First-principles data

1. the reaction Ir(acac)2* → Ir(acac)* + acac* on Ir(111), acac: acetylacetonate: rev-vdW-DF2 (remark: the barrier may be too low, as DFT didn't follow the whole path; DFT didn't follow the whole path; the saddle is mainly another motion than the bond's breaking) breaking Ir-O bond distance at the TS 2.88 Å, transition-state imaginary-mode wavenumber with immobile slab atoms, sign dropped 76 1/cm, net adsorbate charge at the transition state from Bader analysis -0.14 e, ZPVE correction to the forward barrier height -0.09 eV